Simulation summary

Q: What does r2SCAN on r2SCAN+rVV10 geometries give for a freestanding (110)-oriented film of rocksalt AlN (Fm-3m, 3 cation layers thick) (bare) (remark: not checked against measurements)?
A: The energy of the crystal that it was cut from relative to the bulk wurtzite (P63mc) phase is 331.0 meV per cation.